Computed values

With HISS, we obtain for Ni on Al's site in rhombohedral LaAlO3 (R-3c) (net spin 1 μB at charge 0 and 2 μB at charge -1) (remark: such values missed their lab check) a FWHM at 0 K of the luminescence from electron capture by a centre of charge 0 of 0.66 eV.
With r2SCAN, we obtain for a free-standing (101) nanofilm (thickness 2 nm) of Al₃Zr (#139) (D0_23, 41 layers, both faces aluminum-terminated, cutting plane 0.49 Å above the next aluminum layer, 300 K, conduction along [010], atom-projected using spheres around each site) a proportion of the total ballistic conductance G_bal in atomic plane 19 from the top (a plane of aluminum) of 0.6 %, a proportion of the total ballistic conductance G_bal in atomic plane 20 from the top (a plane of zirconium) of 6.4 % and a proportion of the total ballistic conductance G_bal in atomic plane 21 from the top (a plane of aluminum) of 0.6 %.
With RPBE at r2SCAN's lattice, we obtain for a substitutional silicon impurity at the gallium site paired with a substitutional manganese impurity at the gallium site in GaN (charge +1, Cs symmetry, local vibrational mode: the 2nd highest of 8) (remark: may lie within the host's longitudinal optical band) a mode frequency (harmonic) of 779 cm^-1.
With RPBE on rescaled r2SCAN geometries, we obtain for cleavage on the (010) plane of ZrSi2 (Cmcm) (C49 structure, axes c < a < b, a cut that shares one atomic plane's atoms between the two sides, with Si outermost on both sides) (remark: not checked against measurements) an ideal work of separation to form two surfaces relaxed with (1×1) periodicity of 3.15 J/m^2.
Calculations on an O atom (bonded to 3 In and 1 Ga; 2.98 Å from the defect) at interstitial H (charge -1; as a hydroxyl; nearest metals Ga at 2.3 Å, Zn at 2.6 Å, In at 2.7 Å, Ga at 2.8 Å and In at 2.8 Å) in non-crystalline In–Ga–Zn oxide with [In]:[Ga]:[Zn] = 3:1:2 with r2SCAN (remark: such values missed their lab check; a learned potential made the glass; it may ionize in a larger cell; metals trap two of the electrons, and in HSE06 such forms are almost never as stable as charge +1) yield a C_Q(¹⁷O) of 3.64 MHz and a quadrupolar asymmetry parameter ηQ of 0.16.
Calculations on Pt on Si's site in ZrSiO4 (I41/amd) with r2SCAN with HSE06 band edges (remark: such peaks were too low in GaN) yield a vertical emission energy for radiative electron capture by the 0 state of 1.84 eV.
With RPBE on r2SCAN geometries, we obtain for a substitutional niobium impurity at the molybdenum site in MoN (#62) (remark: not checked against measurements; the perfect host can distort, which makes this less sure) a defect formation energy of dissolved Nb, chemical potentials fixed by bulk Nb and bulk Mo of -1.17 eV.
Calculations on the gas-phase oxidative addition CuCp + CH3CH2I → Cu(C2H5)CpI with ωB97X-D3(BJ) yield a Hirshfeld stockholder charge of the first reactant's copper atom of 0.42 e, a d(C–I) of the reacting bond in the second reactant of 2.13 Å, a C–I Mayer bond order in the second reactant (reacting bond) of 1.03 and a Hirshfeld atomic charge of C at the reaction center in reactant 2 of -0.08 e.